With rev-vdW-DF2//r2SCAN+rVV10, we obtain for the etch step (*O)3SiF + CHF3(g) → (*O)2SiF2 + *OCHF2 (CHF3 breaking the Si-O back bond) on α-cristobalite SiO2(101) with 4.9 single silanols per nm² (1.63 nm² cell) (remark: not checked against measurements) a ΔE_ads prior to reaction (< 0 when bound) of -0.32 eV and a product energy relative to the separated reactants of 0.48 eV.